{"compound": "TlFeOF2", "space_group": "Imma", "method": "r²SCAN+U", "magnetic moment [μB per atom]": 0.00}